DFT results

hydroxylated monoclinic HfO2(-111), with 2.3 terminal OH and 2.3 bridging OH per nm², P atom (in Cl2P; bonded to 2 Cl, and to O of the surface) of reacted PCl3 (split into Cl2P (on Hf and O) and Cl (on Hf)), coverage 0.76 per nm²; PBEsol ΔSCF on r2SCAN+rVV10 geometries (remark: not checked against measurements; other products may be lower); XPS chemical shift of P 2p3/2 vs. P bonded to 3 Cl in PCl₃(g): -2.05 eV